According to r²SCAN on r²SCAN+rVV10 geometries, a surface Ti atom (bonded to 4 Si, and to 2 O and Ru of the adsorbate; level with the adsorbate-free surface's top heavy atom) beside reacted RuO4 (split into O3Ru (on Si and Ti) and O (on Si and Ti)) on bare, unpassivated (001) surface of the C54 polymorph of TiSi2 (θ = 0.64 nm⁻²) (remark: the thin slab distorts; the surface is metastable, as it has a lower form; other products may be lower) has a ground-state Bader charge of Ti of 1.51 e and a Bader atomic charge q(Ti) in the core-hole final state, hole charge counted of 1.10 e.